Formula & Symmetry & Theory & Remark & Result \\
\hline
YMn₂Zn & R3m & PBEsol & - & magnetization M 0.0 Bohr magnetons per atom \\
Sn₂HfF₈ & C2/m & rVV10 & without LO-TO splitting & maximum zone-center phonon frequency (no LO-TO splitting) 576 1/cm \\
Mg₂ScNbO₆ & R3 & PBEsol & without LO-TO splitting & maximum zone-center phonon frequency (no LO-TO splitting) 761 1/cm \\
SrAgI₃Br₃ & P1 & HSE06 & - & density of states within about 0.4 eV of the Fermi energy 0.295 states/eV per atom \\
InSn7 & I-42m & HSE06 & - & calculated band-gap energy 0.0 eV \\
YCuS₂ & P3m1 & PBEsol & - & bulk modulus 84 GPa \\
ordered CsSnBr₂.₅Cl₀.₅ & Pmc2₁ & r2SCAN+D3(BJ) & - & ε∞ (isotropic average) 3.719; long-wavelength refractive index n∞ averaged over polarisation directions 1.929 \\
WPtGe & P4/nmm & HSE06 & - & calculated band-gap energy 0.0 eV \\